At the TASK level, a near-interface Se vacancy with one extra H atom in the a-Al2O3/1L WSe2 stack (interface 1, 1.6 Å deep in the monolayer WSe2) (remark: one site in one model; shallow levels aren't counted; the passivant doesn't stay bonded at the defect; includes a wider rearrangement of the stack; the defect moves or rebonds away from this site; its depth differs with its charge) shows a most stable charge state for EF at the valence band maximum of monolayer WSe2 of 1 e and a stable defect charge at EC − EF = 0 in 1L WSe2 of -1 e.